formula  system  method  remark  result
As vacancy near the interface of Al2O3 on cation-terminated In0.5Ga0.5As(001)  4.9 Å deep in In0.5Ga0.5As, measured from interface 1 (upper cation-terminated (001) face of In0.5Ga0.5As against Al2O3), 2 Ga + 2 In neighbours  HSE06  one site in one model; one charge is only metastable; the defect moves or rebonds away from this site; includes a wider rearrangement of the stack; this method missed its lab check  transition level above valence band of In0.5Ga0.5As (-2/-3) 1.11 eV; transition level below conduction band of In0.5Ga0.5As (-2/-3) -0.59 eV; transition level above valence band of amorphous Al2O3 (-2/-3) 3.50 eV; transition level below conduction band of amorphous Al2O3 (-2/-3) 1.94 eV
In vacancy near the pseudomorphic In0.5Ga0.5As/InP(001) interface  8.1 Å deep in In0.5Ga0.5As, measured from interface 1, 4-fold coordinated by As  TASK  one site in one model; one charge is only metastable; the defect moves or rebonds away from this site; not converged with the cell's size; the same calculation in HSE06 missed its lab check  transition level above valence band of In0.5Ga0.5As (+3/+1) -0.12 eV; transition level above valence band of In0.5Ga0.5As (+2/+1) -0.35 eV